DFT results

| Crystal | Space group | Theory | Remark | Formation energy [eV/atom] | observed |
|---|---|---|---|---|---|
| AuCuAl4 | Cmme | r2SCAN meta-GGA | doubtful: it includes the strain energy of another functional's geometry | -0.14 | - |
| GaAl2InO6 | Cm | DFT (PBE) | - | -2.24 | - |
| MgInPO5 | P21/c | r2SCAN meta-GGA | - | -2.41 | - |
| PbCd5Se3S2Te | Cm | DFT (PBE) | - | -0.55 | - |
| In3Ga5P6AsSb | Cm | AM05 | - | -0.25 | - |
| ScGeBiTe4 | R3m | r2SCAN+rVV10 | - | -0.59 | - |
| Cd2HgSeTe2 | P3m1 | r2SCAN meta-GGA | doubtful: it includes the strain energy of another functional's geometry | -0.47 | - |
| ordered Ga0.5In0.5As0.75Sb0.25 | Pmm2 | DFT (PBEsol) | - | -0.19 | - |
| Si4GeC3 | P-43m | r2SCAN meta-GGA | - | 0.16 | - |
| Mg3ZnTeSe3 | Imma | PET-OMAD-S (machine-learned potential) | - | -0.91 | - |
| Sc3AlGa4O12 | R3 | SevenNet-l3i5 (machine-learned potential) | - | -2.56 | - |
| Li2AgPd | Fm-3m | DFT-LDA | - | -0.31 | - |
| RbLiO | Pnma | PBEsol+D3(BJ) | doubtful: it includes the strain energy of another functional's geometry | -1.51 | - |
| YAlO3 | R-3 | MACE-MPA-0 (machine-learned potential) | - | -3.32 | YAlO3 (perovskite, Pnma): formation enthalpy -1813.4 kJ/mol, or -3.7589 eV/atom (298 K) |
| rutile VO2 | P42/mnm | DFT (PBE) | doubtful: it includes the strain energy of another functional's geometry | -2.40 | formation enthalpy -713 kJ/mol (tetragonal) |
| half-Heusler NiMnSb | F-43m | DFT (PBEsol) | - | -0.18 | - |